Calculated properties

Calculations on the Zr-Pt-Cu-Al compound Zr3PtCu2Al3 (space group P-62m) with HSE12s+SOC yield a theoretical band gap of 0.0 eV.
With DFT-LDA, we obtain for the Y-Cu-Sn compound YCuSn (space group P4/nmm) a volume of 21 Å³/atom.
Calculations on sodium indium gallium oxide (Na3In2GaO6) (space group P-31m) ([0001] axis strained uniaxially by +1%) with DD-PBE0 yield a theoretical smallest direct gap of 4.856 eV.
With r2SCAN meta-GGA, we obtain for the V-Mn compound VMn2 (space group C2/m) (remark: doubtful) a formation energy of -0.1 eV/atom.
With DFT (PBEsol), we obtain for Ga3AlAsBi3 (space group Pmm2) (in the unit cell of Ga3AlAsSb3) a density of states within about 0.2 eV of the Fermi level of 0.035 states/eV per atom.
With PET-OMAD-S+D3(BJ) (machine-learned potential), we obtain for strontium gallium hydride (SrGaH5) (space group F-43m) (in the unit cell of BaGaH5) (remark: without LO-TO splitting) a highest zone-center phonon of 1775 cm-1.
With DFT-LDA, we obtain for palladium tin sulfide (PdSnS4) (space group C2/m) a volume of 19 Å³/atom.
With HSE12s, we obtain for white tin (tin) (-3.6% strain along the [100] axis, no transverse cell relaxation) a density of states within about 0.2 eV of the Fermi level of 0.389 states/eV per atom, a mean Fermi velocity of 14.76 10⁵ m/s and a uniaxial stress, positive in tension of -3.211 GPa.
Calculations on the Zr-Ag-Au-In compound Zr8AgAuIn2 (space group C2/m) with r2SCAN meta-GGA yield a formation energy of -0.3 eV/atom.
With r2SCAN+D3(BJ), we obtain for ordered TiW0.5Mo0.5SSe3 (space group Pmm2) ((010)-plane biaxial strain: +2%, cell clamped out of plane) a density of states within about 0.4 eV of the Fermi level of 0.507 states/eV per atom, an energy relative to the unstrained cell of 10.39 meV/atom and a mean in-plane stress, positive in tension of 3.877 GPa.
Calculations on IrPb (space group Cmcm) with HSE06 hybrid DFT yield a density of states within about 0.4 eV of the Fermi level of 0.344 states/eV per atom.
With AM05, we obtain for ordered Sn0.5Ge0.5O2 (space group Cmmm) ((001)-plane biaxial strain: +3%, cell clamped out of plane) an energy relative to the unstrained cell of 20.94 meV/atom and a mean in-plane stress, positive in tension of 9.121 GPa.
Calculations on NaLi2BiI6 (space group R3) (-1.5% biaxial strain in the (0001) plane) with r2SCAN meta-GGA yield a lattice constant a of 7.574 Å, a lattice constant c of 21.43 Å, a density of 4.715 g/cm³, a mean distance to the nearest neighbour of 2.998 Å, a shortest distance from I to its first shell of neighbours of 2.965 Å and a longest distance from I to its first shell of neighbours of 3.231 Å.
With r2SCAN+SOC, we obtain for ordered Sc0.4In0.6N (space group Imm2) an electron effective mass of 0.27 m_e.
With DFT-LDA, we obtain for Zn4SnSb (space group P4/mmm) (remark: doubtful) a density of states within about 0.2 eV of the Fermi level of 0.273 states/eV per atom.
With DFT (PBEsol), we obtain for BeZnGe2As4 (space group I-4) ([110] axis strained uniaxially by +1%) a lowest optical phonon at the zone centre (negative if imaginary) of 81.12 cm⁻¹.